Computed values

aqueous-phase [Cu(C3H4N2)2]+, linear, singlet, ligand bound by 2 ring N, protonated at ring N ×2; ligand, in any protonation state: pyrazole by B3LYP-D4/C-PCM with no outer waters → harmonic frequency of the highest-energy normal mode 3600 cm-1
aqueous [Zn(C2H6O2)(H2O)4]²⁺, octahedral, singlet, ligand bound by 2 alcohol OH, protonated at coordinated alcohol O ×2; ligand, in any protonation state: ethylene glycol by B3LYP-D4/C-PCM with no outer waters → harmonic frequency of the highest-energy normal mode 3821 cm-1